{"compound": "As3 Ni4 Sb1", "space_group": "Pmm2", "method": "SevenNet-l3i5 (machine-learned potential)", "volume [Å^3/atom]": 15.3}
{"compound": "Nb1 Se1 Te1", "space_group": "P6_3mc", "system": "isolated sheet, thickness of 5 layers", "method": "rev-vdW-DF2", "calculated E_gap [eV]": 0.00}
{"compound": "zinc blende ZnSe", "space_group": "F-43m", "method": "GGA-PBE", "cell parameter a [Å]": 5.733, "density ρ [g/cm3]": 5.089, "average distance from each atom to its closest neighbor [Å]": 2.482, "shortest interatomic distance d_min [Å]": 2.482, "measured": "a = 5.65 Å (zinc blende), density 5.27 g/cm³ (300 K)"}
{"compound": "S3 Te1 Zn4", "space_group": "P-43m", "method": "MACE-MPA-0+D3(BJ) (machine-learned potential)", "volume [Å^3/atom]": 21.7}
{"compound": "(100)-oriented O6 Sr2 Ti1 Zr1 surface", "space_group": "I4/m", "system": "d_slab = 11.1 Å", "method": "LDA+U", "EA [eV]": 2.85}
{"compound": "(010)-oriented Ge1 N2 O1 Si1 surface", "space_group": "Cc", "system": "d_slab = 11.3 Å", "method": "HSE06@PBE", "EA [eV]": 3.63}
{"compound": "Cd1 Mo1 O6 Te1", "space_group": "P-42_1m", "method": "PBE+D3(BJ)", "E_form [eV per atom]": -1.56}
{"compound": "TaNb2WO8", "space_group": "P-1", "method": "DFT-LDA", "near-Fermi-level density of states (DOS, window half-width ≈ 0.4 eV) [states/eV per atom]": 0.445}